First-principles data

At the r²SCAN+rVV10 level, the reaction B-O + H2 → B-H + H-O of one molecule with one B-O bond in amorphous Si30B8O72 (borosilicate glass, 4 B : 15 Si) (1.37 Å B–O bond, the one site taken for a low TS, attacked B neighbours 3 O, leaving O neighbours 1 B and 1 Si, 125° to the bond, FS) (remark: the glass is a bond-switching model; the attacked bond doesn't fully break) shows a Bader effective charge of the B being attacked of 2.28 e, a QTAIM charge of the leaving O atom of -1.46 e, a Bader charge on the attacking H atom of the molecule of -0.64 e and a Bader charge of the transferred hydrogen of 0.66 e.

At the r²SCAN+rVV10 level, the reaction B-C + CH3OH → B-OCH3 + H-C of one molecule with one B-C bond in amorphous SiBCN containing 8 atomic percent hydrogen (modeled as Si28B24N54C8H10) (at one 1.64 Å bond picked for a low transition state, with the attacked B bonded to 1 N and 2 C, and the leaving C to 2 B and 2 Si at angles of 91°, 117° and 121° to the bond, before the molecule comes) (remark: the glass is a bond-switching model) shows a Bader effective charge of the B being attacked of 1.93 e and a QTAIM charge of the leaving C atom of -2.56 e.